First-principles data

- monoclinic KReOBr₄ (C2/m, #12): r²SCAN+rVV10 formation energy -1.14 eV per atom
- tetragonal Y₂Sc₂Ge₂O (I4/mmm, #139): DFT (r2SCAN) formation energy -1.65 eV per atom
- orthorhombic Ca₃Y₃Ni₄ (Amm2, #38): DFT (r2SCAN) formation energy -0.13 eV per atom
- orthorhombic La₆ZnSb₁₅ (Imm2, #44): r²SCAN+rVV10 formation energy -0.87 eV per atom
- rhombohedral ZrH₂Se (R3m, #160): DFT (r2SCAN) formation energy -0.92 eV per atom
- HfZr2Ni4Sb4 (I-42m): DFT (r2SCAN) formation energy -0.71 eV per atom
- orthorhombic YRuIn₂ (Cmcm, #63): DFT (r2SCAN) formation energy -0.43 eV per atom
- rhombohedral Ba₄AgF₁₀ (R3̄m, #166): DFT (r2SCAN) formation energy -3.56 eV per atom
- C17H13NO5 (P-1): r²SCAN+rVV10 formation energy -0.26 eV per atom
- Tl3Pu2ZrTe6 (C2/m): r²SCAN+rVV10 formation energy -0.96 eV per atom
- cubic Cs₂KAsBr₆ (Fm3̄m, #225): r²SCAN+rVV10 formation energy -1.42 eV per atom
- orthorhombic Al₂SnO₄F₂ (Pnma, #62): DFT (r2SCAN) formation energy -2.92 eV per atom
- monoclinic CuAuSn₆ (C2/m, #12): DFT (r2SCAN) formation energy 0.06 eV per atom
- trigonal KNa₂Cl₃ (P3̄m1, #164): DFT (r2SCAN) formation energy -2.13 eV per atom
- tetragonal MnFeCrSe₄ (P4₁22, #91): DFT (r2SCAN) formation energy -0.69 eV per atom
- tetragonal Li₂La₂Sb₂S (I4/mmm, #139): r²SCAN+rVV10 formation energy -1.44 eV per atom